First-principles data

GW (G0W0 from PBE) gives cubic AsB [F4̄3m] (biaxial ε∥ = +1%, (001) plane) a computed direct gap Eg,dir of 3.893 eV. In experiments on unstrained AsB (F-43m), the smallest direct gap is 4.12 eV (298 K, ellipsometry).
HSE06@PBE gives InAlO3 [R3c] (+0.5% biaxial strain in the (10-10) plane) a computed direct gap Eg,dir of 3.772 eV.
GFN1-xTB (tight binding) predicts that monoclinic ordered Ge₀.₅Si₂.₅N₄ [Pm] (biaxial ε∥ = -0.8%, (001) plane) has a computed direct gap Eg,dir of 4.164 eV.
PBE0@PBE predicts that an ultrathin sheet of O₃PbSe (ε_biax = +1.5% in plane) has a computed direct gap Eg,dir of 5.706 eV.
PBEsol predicts that cubic O₂Ru [Fm3̄m] has a computed direct gap Eg,dir of 1.058 eV.
HSE06 gives YSc2AlN4 [I4/mmm] a computed direct gap Eg,dir of 1.369 eV.
PBE0@PBE predicts that Li2TaNbO6 [R-3] (-4.5% biaxial strain in the (11-20) plane) has a computed direct gap Eg,dir of 5.359 eV.
PBEsol predicts that trigonal IMgPZn [P3m1] (+1.6% (0001) biaxial strain, out-of-plane dimension fixed) has a computed direct gap Eg,dir of 0.721 eV.